crystal; space group; case; experiment; functional; work function [eV]
Pd2Cu13; P-1; (113) surface plane; -; r²SCAN; 4.82
ordered Hf0.5Zr0.5Os; Fm-3m; (110) surface plane; -; r²SCAN; 4.43
SrAl5; P6/mmm; (21-30) surface plane; -; r2SCAN+rVV10; 3.62
MnP-type platinum monosilicide; -; (101) surface plane; PtSi (Pnma): work function = 5.4 eV (300 K); r²SCAN; 5.05
omega-zirconium; -; (21-30) surface plane; Zr (P63/mmc): work function = 3.93 eV (photoelectric); r²SCAN; 3.79
Mg3NiRh2; Cmmm; (010) surface plane, no spin; -; r²SCAN; 4.24
hcp metallic silver; P6_3/mmc; (20-21) surface plane; Ag (Fm-3m): work function = 4.52 eV; r²SCAN; 4.28
anticotunnite dimagnesium silicide; -; (011) surface plane; -; r²SCAN; 3.07